{"formula": "adlayer of ScCp on Sc/Si-terminated ScSi(010) (axes c < a < b)", "case": "slab area 1.6 × 10⁻¹⁴ cm² per cell", "xc": "rev-vdW-DF2", "remark": "not checked against measurements; the program warned about an electronic state", "average formation energy per adsorbed species at 5.0 per square nanometre, referred to solid scandium and the gases CH4 and H2 [eV]": 4.16}